Calculated properties

When gallium-doped Hf0.5Zr0.5O2 in the polar Pca2_1 phase, Ga on 12.5% of cation sites with compensating V_O on 3.12% of O sites (relaxed lattice parameters and positions (zero stress), one Hf14Zr14Ga4O62 SQS, no configurational averaging) is calculated with DFT (LDA) (remark: not checked against measurements), the VRH bulk modulus is 201 GPa and the GH is 85 GPa.

When the polar Pca2₁ phase of ZrO2 with 12.5 cat.% Y and 12.5 cat.% Nb (relaxed lattice parameters and positions (zero stress), one Zr24Y4Nb4O64 SQS, no configurational averaging) is calculated with DFT (LDA) (remark: not checked against measurements), the VRH bulk modulus is 209 GPa and the GH is 103 GPa.

We ran r²SCAN+rVV10 on Te-doped m-Hf0.5Zr0.5O2 (P21/c), 12.5 cat% Te (relaxed lattice parameters and positions (zero stress), one Hf14Zr14Te4O64 SQS, no configurational averaging) (remark: not checked against measurements) and found that its VRH bulk modulus is 199 GPa and its GH is 87 GPa.

We ran DFT-PBEsol on polar orthorhombic (Pca21) Hf0.5Zr0.5O2 with Be on 3.12% of the cation sites and compensating vacancies on 1.56% of the O sites (stress-free, one quasi-random Zr16Hf15BeO63 cell) (remark: not checked against measurements) and found that its VRH bulk modulus is 201 GPa and its GH is 99 GPa.

We ran DFT-PBEsol on polar orthorhombic (Pca21) ZrO2 with Y on 6.25% of the cation sites and compensating vacancies on 1.56% of the O sites (stress-free, one quasi-random Zr30Y2O63 cell) (remark: not checked against measurements) and found that its VRH bulk modulus is 203 GPa and its GH is 95 GPa.

When the tetragonal (P42/nmc) phase of ZrO2 doped with La on 12.5% of cation sites, with 3.12% of the O sites vacant for charge compensation (relaxed lattice parameters and positions (zero stress), one Zr28La4O62 SQS, no configurational averaging) is calculated with r²SCAN+rVV10 (remark: not checked against measurements), the VRH bulk modulus is 190 GPa and the GH is 62 GPa.

When dysprosium-doped HfO2 in the polar Pca2_1 phase, Dy on 6.25% of cation sites with compensating V_O on 1.56% of O sites (relaxed lattice parameters and positions (zero stress), one Hf30Dy2O63 SQS, no configurational averaging) is calculated with DFT (LDA) (remark: not checked against measurements), the VRH bulk modulus is 229 GPa and the GH is 110 GPa.

We ran r²SCAN+rVV10 on monoclinic (P21/c) Hf0.5Zr0.5O2 with S on 6.25% of the anion sites (relaxed lattice parameters and positions (zero stress), one Hf16Zr16O60S4 SQS, no configurational averaging) (remark: not checked against measurements) and found that its VRH bulk modulus is 184 GPa and its GH is 93 GPa.

We ran r²SCAN+rVV10 on the tetragonal (P42/nmc) phase of ZrO2 doped with B on 6.25% of cation sites, with 1.56% of the O sites vacant for charge compensation (relaxed lattice parameters and positions (zero stress), one Zr30B2O63 SQS, no configurational averaging) (remark: not checked against measurements; the tetragonal cell is distorted, and is tetragonal only on average) and found that its VRH bulk modulus is 200 GPa and its GH is 72 GPa.

We ran hybrid DFT (HSE06) on polar orthorhombic (Pca21) HfO2 with Zr on 50% of the cation sites (stress-free, one quasi-random Hf16Zr16O64 cell) (remark: not checked against measurements) and found that its VRH bulk modulus is 216 GPa and its GH is 115 GPa.

When the polar Pca2₁ phase of ZrO2 with 6.25 cat.% Al and 6.25 cat.% Ta (relaxed lattice parameters and positions (zero stress), one Zr28Al2Ta2O64 SQS, no configurational averaging) is calculated with DFT (LDA) (remark: not checked against measurements), the VRH bulk modulus is 213 GPa and the GH is 103 GPa.

We ran DFT (LDA) on oxygen-deficient ferroelectric o-phase HfO2 (Pca2_1), uncompensated, O-site vacancy fraction 1.56% (supercell of Hf32O63, σij = 0 for all components) (remark: not checked against measurements) and found that its VRH bulk modulus is 234 GPa and its GH is 119 GPa.